DFT results

Cu₂InAl₃ [Fmm2, no. 42], (110) surface, 4.3 Å film
functional: PBEsol+D3(BJ)
remark: doubtful
density of states within about 0.2 eV of the Fermi level: 0.598 states/eV per atom

SrCu₂Sb₂ [P4/nmm, no. 129], (100) surface, 4.5 Å film
functional: GGA-PBEsol
density of states within about 0.2 eV of the Fermi level: 0.405 states/eV per atom